RbLiBi2O4 in C2 was studied in GGA-PBE, where its D_calc equals 5.702 g/cm^3, its avg. NN distance rNN equals 2.176 Å, its length of lattice vector a equals 7.396 Å, its lattice parameter b equals 10.04 Å, its c lattice constant equals 5.823 Å and its β (conventional cell) equals 129.3 degrees. Within GFN1-xTB (tight binding), GeSi4C in P3m1 ((0001) in-plane biaxial strain of -2%) is found to have a N(E) within ~0.2 eV of EF of 0.108 states/eV per atom, a strain energy Es of 8.499 meV/atom and an average in-plane normal stress (+ tensile, − compressive) of -3.609 GPa. As measured, Cd4SiS6 (Cc) has a band gap of 2.75 eV (monoclinic). Cd4SiS6 in Cc was studied in PBE+D3(BJ), where its theoretical smallest valence-to-conduction band gap at the same k-point equals 1.542 eV. Within GGA-PBEsol, NaTl-type lithium aluminide is found to have a bulk modulus B of 50 GPa.